Calculated properties

## silicon, substitutional Cl dopant (Cl(Si)), charge state 0, total spin 1/2, approximate point group C1
DFT-HSE06 results
remark: may be spin-contaminated
net spin on all the Cl atoms: 0.06 electrons
net spin on all the Si atoms: 0.94 electrons

## alpha-quartz SiO2 (P3221), C on O's site next to P on Si's site, net spin 2 μB at charge +1 and 1 μB at charge 0
HISS results
remark: such values missed their lab check
emission width at 0 K (electron capture at charge +1): 0.74 eV
emission width at 0 K (hole capture at charge 0): 0.72 eV

## the aqueous cleavage of the Si-O bond of Si(OH)3-OSi(OH)3 (a cluster model of SiO2) by H3PO4, no further explicit waters, etchant at 1 mol/L, associative path
r²SCAN-D4/SMD//B3LYP-D4 results
remark: this method missed its lab check
Gibbs energy barrier at 25 °C (largest rise from the reactants or any minimum reached first): 80.7 kJ/mol
log10 of the Eyring rate per bond in s⁻¹ (25 °C, 1 mol/L of etchant): -1.3

## Ga vacancy with added H near the interface of Al2O3 on GaN(0001), Al2O3/GaN interface 1, gallium-polar (0001) orientation of the GaN, 0.8 Å into the GaN
DFT-HSE06 results
remark: one site in one model
net spin moment (charge state -1): 1 μB
length of the H atom's shortest bond, to N (charge state -1): 1.026 Å
intrinsic atomic orbital (IAO) charge of the H atom (charge state -1): 0.32 e
largest Hirshfeld spin of one atom, on N (charge state -1): 0.76 μB

## a free-standing (001) film of 6 cation layers cut from monoclinic (P21/c) Hf0.5Zr0.5O2, Hf and Zr in alternate planes, 2×1 cell, bare, doped with 2 Gd for Hf and 1 O vacancy per 53 Å² cell, dopants in the middle layers
r²SCAN+rVV10 results
remark: not checked against measurements; the k-mesh can miss a band edge; 4f levels left out
ionisation energy (face with the higher vacuum level before doping): 7.23 eV
ionisation energy (face with the lower vacuum level before doping): 7.36 eV
electron affinity (face with the higher vacuum level before doping): 3.94 eV
electron affinity (face with the lower vacuum level before doping): 4.07 eV
calculated band gap (counting any surface states): 3.3 eV

## monoclinic HfO2 (P21/c), Sc on Hf's site next to interstitial Cu, charge -2, atom: Sc with 7 O at 2.12 to 2.33 Å and 1 Cu at 2.55 Å, part of the defect
DFT-r2SCAN results
Bader charge of Sc (ground state): 2.06 e

## fluorine diffusion along the CSL heterointerface of Ir(111) and O-terminated low-quartz SiO2(0001), 13:4 heterointerface supercell, azimuthal angle 13.9°, misfit strain of -0.4% and -0.4% accommodated in SiO2
DFT-r2SCAN results
remark: this method missed its lab check; an idealized interface
energy of the substitutional F above the most stable state of F there: 0.39 eV
energy of the pair of substitutional F and a vacancy on Ir sites above the most stable state of F there: 0.17 eV

## monoclinic gallium oxide, vanadium at the Ga position, Ga site surrounded by 4 O atoms averaging 1.84 Å away, m_tot(q = +2) = 0 μB, m_tot(q = +1) = 1 μB, q = +1 not in its ground-state configuration
HSE06 + one-dimensional multiphonon theory results
remark: other routes probably dominate; such values missed their lab check badly, and real capture can be far faster
direct multiphonon capture cross-section at 300 K (electron capture at charge +2): 3.2e-16 cm²
direct multiphonon capture cross-section at 150 K (electron capture at charge +2): 2.9e-16 cm²
direct multiphonon capture cross-section at 450 K (electron capture at charge +2): 4.5e-16 cm²
direct multiphonon capture coefficient at 300 K (electron capture at charge +2): 7.1e-09 cm³/s
activation energy of the capture cross-section near 300 K (electron capture at charge +2): 0.02 eV

## bare TiN(100), C atom (in C6H14N; bonded to 3 H and C; one of 4 alike) of the adsorbed product of the step SiH3(NiPr2) → SiH3* + NiPr2*, coverage 0.86 per nm²
r²SCAN on r²SCAN+rVV10 geometries results
remark: the product may have lower forms
Bader charge of C (ground state): 0.03 e
range of the initial-state C 1s shifts over the like atoms (highest less lowest): 0.41 eV

## ScAl (Pm-3m), V migration by the vacancy mechanism, on Sc's site, paired with a vacancy of Sc, rich limits set by the pure elements or spontaneous vacancies, ignoring other compounds
optB86b-vdW on r²SCAN geometries results
remark: the same calculation in r2SCAN missed its lab check; the whole cell distorts, so it may depend on the cell's size; an upper bound; diffusion in real samples may be far faster
activation energy of diffusion with equilibrium vacancies (Sc-rich): 2.47 eV
activation energy of diffusion with equilibrium vacancies (Al-rich): 1.52 eV

## magnesium oxide, Mg vacancy (V(Mg)), spin-polarized, total moment 2 μB at charge state 0 and 1 μB at charge state -1
r²SCAN + one-dimensional multiphonon theory with HSE06 coupling results
remark: less sure for a partly filled level; from an extrapolated curve; near or past the s-wave limit, so it only shows fast capture; such values missed their lab check badly, and real capture can be far faster
direct multiphonon capture cross-section at 300 K (hole capture at charge -1): 3.1e-14 cm²

## Al segregant at the O-terminated Cu(111)/α-Al2O3(0001) coincidence interface, 0.72 nm² of interface per solute atom, surface cell ratio 13:4, relative rotation 13.9°, residual Al2O3 strain -4.2% / -4.2%
RPBE results
remark: the same calculation in r2SCAN missed its lab check; an idealized interface, with no sites tried inside the Al2O3; a lower, rearranged form isn't counted; the host has moments that may be an artifact; the fracture surfaces are metastable; the conductor would break within itself first; the bare oxygen-rich face may have a lower form
Rice-Wang change in the work of separation per solute atom (negative if embrittling) (solute on the Cu fracture surface): 4.09 eV